Computed values

Crystal  Symmetry  System  Theory  Result
HfZrO4  P21/m  -1% uniaxial strain along [100]  PET-OMat-S (machine-learned potential)  strain-induced change in total energy 0.938 meV per atom; uniaxial normal stress (compression negative) -2.678 GPa
ordered Hg₀.₅Zn₀.₅S  Cm, monoclinic  -1.5% biaxial strain in the (010) plane  r²SCAN  strain-induced change in total energy 3.368 meV per atom; avg. in-plane stress (+ = tension) -1.516 GPa
RhCu  Pmma  +2.4% uniaxial strain along [010]  MACE-MPA-0 (machine-learned potential)  strain-induced change in total energy 3.404 meV per atom; uniaxial normal stress (compression negative) 3.200 GPa
Laves phase RbBi₂  -  +2% biaxial strain in the (001) plane  PBE  strain-induced change in total energy 1.684 meV per atom; avg. in-plane stress (+ = tension) 0.522 GPa
MgScAlO4  R3m  +1.5% biaxial strain in the (0001) plane, other dimensions held  MACE-MPA-0 (machine-learned potential)  strain-induced change in total energy 5.854 meV per atom; avg. in-plane stress (+ = tension) 5.408 GPa
ZrNbN₂  P6̄m2, hexagonal  +3% biaxial strain in the (0001) plane, other dimensions held  SevenNet-l3i5 (machine-learned potential)  strain-induced change in total energy 38.22 meV per atom; avg. in-plane stress (+ = tension) 16.69 GPa
CaMg₂Sb₂  P3̄m1, trigonal  -1.5% biaxial strain in the (0001) plane  LDA  strain-induced change in total energy 4.119 meV per atom; avg. in-plane stress (+ = tension) -1.667 GPa
GaSe  -  sheet, +1.6% biaxial strain in its plane  PBE  strain-induced change in total energy 3.711 meV per atom; average in-plane stress σ2D (+ tensile, − compressive) 1.273 N/m
TiCu  P4/nmm, tetragonal  -1.5% biaxial strain in the (001) plane  PET-MAD-S 1.6 (machine-learned potential)  strain-induced change in total energy 3.603 meV per atom; avg. in-plane stress (+ = tension) -2.665 GPa
SiO2  P6222  -2.25% uniaxial strain along [0001], other dimensions held  BKS (force field)  strain-induced change in total energy 5.130 meV per atom; uniaxial normal stress (compression negative) -5.309 GPa
SrPbTi2O6  P4/mmm  +2% biaxial strain in the (001) plane  r²SCAN  strain-induced change in total energy 10.44 meV per atom; avg. in-plane stress (+ = tension) 6.679 GPa
Ga2SeS  -  sheet, +1% biaxial strain in its plane  PBE  strain-induced change in total energy 1.557 meV per atom; average in-plane stress σ2D (+ tensile, − compressive) 0.881 N/m
Cd₂HgF₆  P3̄m1, trigonal  +3% biaxial strain in the (0001) plane  r²SCAN  strain-induced change in total energy 6.664 meV per atom; avg. in-plane stress (+ = tension) 2.779 GPa
HfZrN₂O  Cm, monoclinic  +4.5% biaxial strain in the (010) plane, other dimensions held  MACE-MPA-0 (machine-learned potential)  strain-induced change in total energy 62.41 meV per atom; avg. in-plane stress (+ = tension) 15.76 GPa
V₂W₃  C2/m, monoclinic  +1.2% uniaxial strain along [001]  PET-MAD-S 1.6 (machine-learned potential)  strain-induced change in total energy 1.793 meV per atom; uniaxial normal stress (compression negative) 3.102 GPa
Mg₂TiSiO₆  R3, rhombohedral  -0.8% biaxial strain in the (10-10) plane  rigid-ion Morse (force field)  strain-induced change in total energy 1.309 meV per atom; avg. in-plane stress (+ = tension) -2.689 GPa
Sr2TiRuO6  P4/mmm  +1.5% biaxial strain in the (001) plane  PET-OMat-S (machine-learned potential)  strain-induced change in total energy 5.308 meV per atom; avg. in-plane stress (+ = tension) 4.446 GPa
CuAlCr₄S₈  F4̄3m, cubic  +1% biaxial strain in the (111) plane, other dimensions held  MACE-MPA-0 (machine-learned potential)  strain-induced change in total energy 2.265 meV per atom; avg. in-plane stress (+ = tension) 2.013 GPa
3C-germanium carbide  -  -2.25% biaxial strain in the (110) plane  PET-OMAD-S (machine-learned potential)  strain-induced change in total energy 16.89 meV per atom; avg. in-plane stress (+ = tension) -10.50 GPa
Si₂GeO₆  C2, monoclinic  +1.6% biaxial strain in the (010) plane, other dimensions held  rigid-ion Morse (force field)  strain-induced change in total energy 1.889 meV per atom; avg. in-plane stress (+ = tension) 1.348 GPa
Ge2STe  Cm  +1.2% uniaxial strain along [100]  rev-vdW-DF2  strain-induced change in total energy 0.346 meV per atom; uniaxial normal stress (compression negative) 0.362 GPa
NbSe₂ (niobium diselenide)  -  freestanding sheet, +1% uniaxial strain along a shortest lattice vector  PET-OMAD-S (machine-learned potential)  strain-induced change in total energy 0.569 meV per atom; uniaxial stress as force per unit width (positive for tension) 0.555 N/m
ordered Ga₀.₅Al₀.₅As₀.₅Sb₀.₅  P3m1, trigonal  -1.5% biaxial strain in the (0001) plane, other dimensions held  PET-MAD-S 1.6 (machine-learned potential)  strain-induced change in total energy 5.113 meV per atom; avg. in-plane stress (+ = tension) -2.163 GPa
GeSi₂  Cm, monoclinic  +1.5% biaxial strain in the (001) plane  PET-OMat-S (machine-learned potential)  strain-induced change in total energy 4.331 meV per atom; avg. in-plane stress (+ = tension) 2.156 GPa